Relaxed structures from a DFT study of gaseous V(NCO)4; name: tetrakis(isocyanato)vanadium

They can include metastable forms and fragments. An ion may have rearranged or come apart. Learned potentials proposed many of the starting structures.

The neutral form of V(NCO)4 (4 C, 4 N, 4 O and 1 V atoms, doublet), relaxed in ωB97X-D3(BJ):
13
pbc="F F F"
V 0 -0.009 0.006
O 3.211 1.827 -1.948
C 2.354 1.293 -1.365
N 1.479 0.735 -0.755
O -1.21 2.062 3.438
C -0.888 1.523 2.455
N -0.558 0.975 1.435
O -2.681 -0.07 -3.205
C -1.981 -0.065 -2.272
N -1.269 -0.061 -1.302
O 0.681 -3.781 1.69
C 0.514 -2.746 1.18
N 0.348 -1.681 0.645

The cation of V(NCO)4 (4 C, 4 N, 4 O and 1 V atoms, charge +1, singlet), relaxed in ωB97X-D3(BJ):
13
pbc="F F F"
V -0.008 0.011 -0.004
O 3.415 1.675 -1.585
C 2.458 1.215 -1.149
N 1.437 0.724 -0.686
O -1.268 2.304 3.18
C -0.924 1.664 2.291
N -0.558 0.983 1.343
O -2.953 -0.223 -2.876
C -2.133 -0.142 -2.077
N -1.258 -0.054 -1.226
O 0.84 -3.806 1.297
C 0.603 -2.742 0.937
N 0.35 -1.608 0.553

The anion of V(NCO)4 (4 C, 4 N, 4 O and 1 V atoms, charge -1, triplet), relaxed in ωB97X-D3(BJ):
13
pbc="F F F"
V -0.009 0.012 -0.001
O 3.556 1.78 -1.65
C 2.569 1.294 -1.198
N 1.583 0.808 -0.748
O -1.335 2.383 3.34
C -0.977 1.73 2.414
N -0.62 1.076 1.488
O -3.077 -0.233 -3.013
C -2.231 -0.149 -2.182
N -1.386 -0.062 -1.351
O 0.892 -3.984 1.329
C 0.642 -2.88 0.966
N 0.393 -1.776 0.604

The cation of V(NCO)3 (3 C, 3 N, 3 O and 1 V atoms, charge +1, doublet), relaxed in ωB97X-D3(BJ):
10
pbc="F F F"
V -0.011 0.249 -0.089
O -4.08 -0.37 0.295
C -2.962 -0.167 0.176
N -1.759 0.057 0.044
O 2.18 1.107 3.309
C 1.577 0.903 2.361
N 0.927 0.691 1.337
O 1.918 -1.3 -3.4
C 1.389 -0.837 -2.5
N 0.82 -0.332 -1.532

The anion of V(NCO)3 (3 C, 3 N, 3 O and 1 V atoms, charge -1, quartet), relaxed in ωB97X-D3(BJ):
10
pbc="F F F"
V -0.262 0.072 -0.297
O 0.298 4.209 0.998
C 0.167 3.075 0.657
N 0.034 1.945 0.316
O 2.798 -1.805 -2.791
C 1.98 -1.293 -2.093
N 1.163 -0.782 -1.399
O -2.754 -2.502 2.207
C -2.058 -1.806 1.537
N -1.366 -1.112 0.866
